{"compound": "cubic CeB₆", "space_group": "Pm3̄m", "system": "[111] axis strained uniaxially by +1%", "method": "SevenNet-l3i5 (machine-learned potential)", "elastic strain energy [meV per atom]": 0.474, "uniaxial stress σ (positive in tension) [GPa]": 1.513}
{"compound": "rhombohedral Zn₃Cd₂O₅", "space_group": "R3m", "system": "ε_biax = +3% in the (101̄0) plane, all other strains zero", "method": "DFT (PBE)", "elastic strain energy [meV per atom]": 18.42, "avg. in-plane stress (+ = tension) [GPa]": 6.747}
{"compound": "tetragonal Os₄RbCsO₁₂", "space_group": "I4̄m2", "system": "under biaxial strain of -2% in the (001) plane", "method": "MACE-MPA-0 (machine-learned potential)", "remark": "doubtful", "elastic strain energy [meV per atom]": 7.034, "avg. in-plane stress (+ = tension) [GPa]": -3.829}
{"compound": "rhombohedral GaIn₃S₆", "space_group": "R3", "system": "under biaxial strain of -1.5% in the (0001) plane", "method": "MACE-MPA-0 (machine-learned potential)", "elastic strain energy [meV per atom]": 4.705, "avg. in-plane stress (+ = tension) [GPa]": -2.353}